First-principles data

1. layered hexagonal AlN co-doped with 4.17 cat% Mg and 4.17 cat% Ge, held flat, stress-free, one quasi-random Al44Mg2Ge2N48 cell: DFT (PBEsol) (remark: not checked against measurements) lattice parameter a 3.311 Å, c-axis lattice constant 4.166 Å
2. cubic (zinc blende) Al0.75Sc0.25N with 8.33% cation substitution by Be and 8.33% anion substitution by O, stress-free, one quasi-random Al32Sc12Be4N44O4 cell: DFT (PBEsol) (remark: not checked against measurements) lattice parameter a 4.463 Å